First-principles data

PBE run on AlGaMnS4, two-dimensional crystal finished: formation energy = -0.66 eV/atom
MACE-MPA-0 (machine-learned potential) run on Ca2SbNbO6 (P4/mmm, no. 123) finished: volume = 14.1 Å³/atom
optB88-vdW run on Hf2Ti2CN3 (R-3m) (remark: doubtful: it includes the strain energy of another functional's geometry) finished: formation energy = -1.78 eV/atom
PBE run on Cu7InO4 (C2/m, no. 12), +1.5% biaxial strain parallel to (001) finished: volume = 14.9 Å³/atom
PBE+U run on CrNbO4 (chromium orthoniobate) (I41md, no. 109) finished: formation energy = -2.75 eV/atom
vdW-DF run on TiTaSe4 (P-3m1, no. 164) finished: density of states within about 0.4 eV of the Fermi level = 0.536 states/eV per atom
LDA run on CoMnP (Pnma, no. 62) finished: net magnetic moment = 1.01 μB/atom; vs expt.: saturation moment per atom 1 μB (approximate)
PBE run on Sn4SSeTe2 (P2/m), -1.5% biaxial strain in the (001) plane finished: lattice constant a = 7.412 Å, lattice constant b = 4.297 Å, lattice constant c = 7.650 Å, density = 6.064 g/cm³, mean distance to the nearest neighbour = 3.011 Å, shortest distance from Sn to its first shell of neighbours = 2.955 Å
rigid-ion Morse (force field) run on SnZrMg4O8 (P2/m, no. 10), +1.5% biaxial strain parallel to (001) finished: volume = 11.6 Å³/atom
PBE run on ScAg2 (I4/mmm), +1% uniaxial strain along [110] finished: volume = 19.1 Å³/atom
SevenNet-0 (machine-learned potential) run on In2GeSiO7 (Cm, no. 8), +2.4% biaxial strain parallel to (001) finished: volume = 13.2 Å³/atom
LDA run on Ge4SSe3 (P4/mmm) finished: volume = 20.3 Å³/atom
PBEsol run on In3Cd2RhCe (P-4m2, no. 115) finished: formation energy = -0.33 eV/atom
PBE+D3(BJ) run on β-gallium monosulfide (P63/mmc, no. 194), +4.5% biaxial strain parallel to (0001) finished: lowest optical phonon at the zone centre (negative if imaginary) = 26.58 cm⁻¹
GLLB-SC run on PbCd5S6 (Cm, no. 8) (remark: doubtful) finished: hole mass (harmonic mean over directions) = 1.685 m_e
AM05 run on WC-type tungsten mononitride, +1.2% uniaxial strain parallel to [1-100] finished: computed band gap = 0.00 eV
PBEsol run on BiInNi2 (Pmm2, no. 25), at 4 gigapascals finished: lattice constant a = 3.546 Å, lattice constant b = 3.547 Å, lattice constant c = 5.318 Å, density = 10.95 g/cm³, mean distance to the nearest neighbour = 2.519 Å
PBEsol run on CaF2 (calcium difluoride) (P4/mmm, no. 123) finished: energy relative to the fluorite structure = 239.8 meV/atom
LDA run on ordered Ba0.5Ca0.5WO4 (I-4, no. 82) (remark: doubtful) finished: mean electron effective mass = 2.01 m_e
LDA run on TaTiO4 (P-4m2, no. 115), cell parameters taken from ScTaO4 finished: net magnetic moment = 0.13 μB/atom
PBE run on ordered LiMnP0.25As0.75 (P4mm, no. 99) finished: largest spin moment on one atom = 2.876 μB
PBE run on PtCoGeSi (Pmm2, no. 25) finished: density = 10.56 g/cm³, mean distance to the nearest neighbour = 2.388 Å, lattice constant c = 5.012 Å, mean distance from the Pt site to its 10 nearest neighbours = 2.684 Å
LDA run on GeSiCSn (Pmm2, no. 25) (remark: doubtful: it includes the strain energy of another functional's geometry) finished: formation energy = 0.43 eV/atom
PBEsol run on VTiCN (R3m, no. 160) finished: density = 5.709 g/cm³, mean distance to the nearest neighbour = 2.071 Å, lattice constant a = 2.945 Å, lattice constant c = 14.50 Å, mean distance from the V site to its 6 nearest neighbours = 2.069 Å